a free-standing (0001) film of 2 cation layers cut from wurtzite (P63mc) AlN, 2×2 cell, with 3 × (F⁻ added on the positive face and H⁺ added on the negative face) per 33 Å² cell by HSE06 on r2SCAN+rVV10 geometries (remark: not checked against measurements; sensitive to the arrangement of H) => vacuum level of the positively polarized surface relative to the negatively polarized surface 3.20 eV
a free-standing (011) film of 8 cation layers cut from polar orthorhombic (Pca21) Hf0.5Zr0.5O2, polar axis c, Hf and Zr in alternate planes, with 4 H2O taken up on each face and 1 × (H⁺ taken off on the positive face and H⁺ added on the negative face) per 37 Å² cell by PBEsol on r2SCAN+rVV10 geometries (remark: not checked against measurements; some molecules are loosely bound and turn easily; sensitive to the arrangement of H) => vacuum level of the positively polarized surface relative to the negatively polarized surface 0.13 eV